Simulation summary

We ran r2SCAN with HSE06 band edges on a N-on-O substitution (NO) in bismuth metasilicate (space group Cmc21) (4a site (0, 0.48, 0.7), most favorable growth conditions for the defect) and found that its ΔHf (EF = E_VBM + Eg/2) is 3.00 eV.
When antisite Te on the Bi sublattice (TeBi) in LaBi3Te6 (space group P21/m) (Wyckoff position 2e (0.96, 0.25, 0.7), at the chemical potential limit most favorable to the defect) is calculated with r2SCAN+rVV10 with HSE06 band edges, the ΔHf (EF = E_VBM + Eg/2) is 1.65 eV.
We ran r2SCAN with HSE06 band edges on an Al-on-Mg substitution (AlMg) in Mg3ZnO4 (space group P-43m) (growth conditions giving the lowest defect formation energy) (remark: further charges may be stable) and found that its ΔHf (EF = E_VBM + Eg/2) is -1.09 eV.
We ran r2SCAN with HSE06 band edges on Cl on O's site in Sr2GeO4 (space group Pna21) (site 4a at 0.14 0.33 0.61, in the growth that favours it most) and found that its ΔHf (EF = E_VBM + Eg/2) is 1.89 eV.
When N on S's site in Ag2CdGeS4 (space group Pmn21) (site 2a at 0 0.38 0.87, in the growth that favours it most) is calculated with r2SCAN with HSE06 band edges, the ΔHf (EF = E_VBM + Eg/2) is 3.00 eV.
We ran r2SCAN with HSE06 band edges on H at an interstitial site (H_{i}) in KTaS5 (space group P21/c) (growth conditions giving the lowest defect formation energy) and found that its ΔHf (EF = E_VBM + Eg/2) is 1.16 eV.
We ran r2SCAN+rVV10 with HSE06 band edges on H at an interstitial site (H_{i}) in BaSr2As2 (space group P-3m1) (growth conditions giving the lowest defect formation energy) and found that its ΔHf (EF = E_VBM + Eg/2) is 1.22 eV.
We ran r2SCAN+rVV10 with HSE06 band edges on N on O's site in Ba4Bi2O (space group I4mm) (in the growth that favours it most) and found that its ΔHf (EF = E_VBM + Eg/2) is 0.30 eV.